First-principles data

Ga5Lu3O12 garnet, Mg_Lu by HSE06 (remark: further charges may be stable) => (0/-) charge transition level above the VBM 0.86 eV, (0/-) charge transition level below the CBM 4.34 eV
half-Heusler RuSbTa, N_Sb, growth conditions giving the lowest defect formation energy by r2SCAN with HSE06 band edges (remark: further charges may be stable) => energy of formation for net charge -2 with the electron chemical potential at the VBM 8.06 eV, energy of formation for net charge -3 with the electron chemical potential at the VBM 9.09 eV, energy of formation for net charge -4 with the electron chemical potential at the VBM 10.25 eV
B2Ir3La (space group P6/mmm) by r2SCAN => nearest-neighbour Ir–B distance 2.23 Å, distance between nearest lanthanum atoms 3.10 Å
BeCu2SiTe4 (space group I-42m), Be_Cu, growth conditions giving the lowest defect formation energy by r2SCAN+rVV10 with HSE06 band edges => energy of formation for net charge +1 with the electron chemical potential at the VBM 0.24 eV, energy of formation for net charge 0 with the electron chemical potential at the VBM 1.03 eV
Sn4Sr (space group Cmcm), (150)-oriented surface, outermost layer SrSn, subsurface 6 Sn by r2SCAN => tensile surface stress τ averaged over in-plane directions 0.4 N/m
AuI4KO12 (space group C2), v_K by r2SCAN with HSE06 band edges (remark: further charges may be stable) => (0/-) charge transition level above the VBM 1.24 eV, (0/-) charge transition level below the CBM 2.50 eV
In2O16Rb2Te6 (space group P-1), v_O, crystallographic site 2i, (x, y, z) = (0.27, 0.89, 0.15) by DD-RSH-CAM (remark: further charges may be stable) => (2+/+) charge transition level above the VBM 2.79 eV, (2+/+) charge transition level below the CBM 2.94 eV, (+/0) charge transition level above the VBM 3.24 eV, (+/0) charge transition level below the CBM 2.50 eV
Y3TaO7 (space group C2221), Zr on Y's site, site 8c at 0.23 0.27 0.26, in the growth that favours it most by r2SCAN with HSE06 band edges (remark: further charges may be stable) => energy of formation for net charge +1 with the electron chemical potential at the VBM -3.46 eV
α-AlO4P, F_O, 6c (0.12, 0.71, 0.27) by r2SCAN with HSE06 band edges => (+/-) charge transition level above the VBM 4.52 eV, (+/-) charge transition level below the CBM 3.19 eV
CaLaAgTe3 (space group P21/m), Ca on Ag's site by r2SCAN+rVV10 with HSE06 band edges => (+/0) charge transition level above the VBM 1.23 eV, (+/0) charge transition level below the CBM 0.02 eV
Cd2MgSSe2 (space group Cmc21), v_Mg, growth conditions giving the lowest defect formation energy by r2SCAN+rVV10 with HSE06 band edges => energy of formation for net charge +4 with the electron chemical potential at the VBM 1.38 eV, energy of formation for net charge +3 with the electron chemical potential at the VBM 1.00 eV, energy of formation for net charge +2 with the electron chemical potential at the VBM 0.81 eV, energy of formation for net charge +1 with the electron chemical potential at the VBM 1.79 eV, energy of formation for net charge 0 with the electron chemical potential at the VBM 2.23 eV, energy of formation for net charge -1 with the electron chemical potential at the VBM 2.95 eV
epsilon-H2Hf (space group I4/mmm), dilute Mn solute by r2SCAN (remark: it replaces Hf) => enthalpy of solution at saturation 1.18 eV, misfit volume ΔV -3.3 Å³ per solute atom, solute magnetic moment 3.4 μ_B
AgCr2S4 (space group Fd-3m), (100)-oriented surface, outermost layer 2 S, subsurface 2 Cr and, on the other side, outermost layer Ag, subsurface 2 S by r2SCAN => average surface energy of the two slab faces 0.68 J m-2, azimuthally averaged mean surface stress (tensile > 0) 0.2 N/m
Ba2B4Se13 (space group P21/c), Cl on Se's site, site 4e at 0.46 0.23 0.94 by HSE06 => (+/0) charge transition level above the VBM 0.82 eV, (+/0) charge transition level below the CBM 1.43 eV, (0/-) charge transition level above the VBM 0.92 eV, (0/-) charge transition level below the CBM 1.33 eV
Pb3ZrTi2O9 (space group Cm), Zr on Ti's site, site 2a at 0.31 0 0.82, in the growth that favours it most by r2SCAN with HSE06 band edges => midgap formation energy 0.17 eV
CuInMg2S4 (space group I-42m), v_Mg by r2SCAN with HSE06 band edges (remark: further charges may be stable) => (-/2-) charge transition level above the VBM 1.51 eV, (-/2-) charge transition level below the CBM 0.89 eV
NiO8V3 (space group P1) by r2SCAN+U => distance to the convex hull 51 meV/atom, mass per unit volume 4.12 g/cm^3
NdBi2O4Br (space group P4/mmm), Se on Br's site by r2SCAN with HSE06 band edges (remark: further charges may be stable) => no. of unpaired e⁻ (charge 0) 1, no. of unpaired e⁻ (charge -1) 0.00
P2Sr2Zn (space group Ibam), La_Sr, growth conditions giving the lowest defect formation energy by r2SCAN+rVV10 with HSE06 band edges => energy of formation for net charge +1 with the electron chemical potential at the VBM -0.32 eV, energy of formation for net charge 0 with the electron chemical potential at the VBM 1.05 eV
LaMgO6SrTa (space group Pc), Ca_La by r2SCAN with HSE06 band edges => zero-phonon line for electron capture in charge state 0 4.83 eV, lattice relaxation energy for electron capture by the 0 charge state 1.41 eV, average phonon energy ⟨ħω⟩ for electron trapping at a defect of charge 0 51 meV, Huang–Rhys factor S (lower bound, electron capture, q = 0) 27.6, classical nonradiative multiphonon (NMP) barrier for electron capture in charge state 0 2.07 eV, luminescence band maximum for radiative capture of an electron by the defect with charge 0 3.42 eV
La4O12Ti3 (space group R-3), (0001)-oriented surface, outermost layer La, subsurface 3 O by r2SCAN => tensile surface stress τ averaged over in-plane directions -0.7 N/m
O4Pb3 (space group P42/mbc), Cl_O, 8h site at (0.09, 0.63, 0), in equilibrium with the host's decomposition products by r2SCAN with HSE06 band edges => energy of formation for net charge +1 with the electron chemical potential at the VBM 0.27 eV, energy of formation for net charge -1 with the electron chemical potential at the VBM 3.85 eV
As2Mg (space group I4122), Ge_As, growth conditions giving the lowest defect formation energy by r2SCAN with HSE06 band edges => energy of formation for net charge +3 with the electron chemical potential at the VBM 1.34 eV, energy of formation for net charge +2 with the electron chemical potential at the VBM 1.32 eV, energy of formation for net charge +1 with the electron chemical potential at the VBM 1.07 eV, energy of formation for net charge 0 with the electron chemical potential at the VBM 1.47 eV, energy of formation for net charge -1 with the electron chemical potential at the VBM 2.09 eV
AuLaO3 (space group Pbcm), (010)-oriented surface, outermost layer LaO2, subsurface Au by r2SCAN => γ_surf 0.93 J m-2